When a surface Co atom (bonded to 7 Si, and to Mo of the adsorbate; 0.2 Å below the adsorbate-free surface's top heavy atom) beside reacted MoF6 (split into F4Mo (on Co and Si) and 2 × F (on Si)) on bare CoSi2(111), ending in a Si-Co-Si trilayer (coverage 0.91 per nm²) is calculated with PBEsol ΔSCF on r²SCAN+rVV10 geometries (remark: its lab check passed, but had no case like this; its calibration, in a metal, may not carry over; other products may be lower), the binding energy of the Co 2p3/2 photoemission line (zero at the Fermi level, calibrated using one measured line) is 779.11 eV.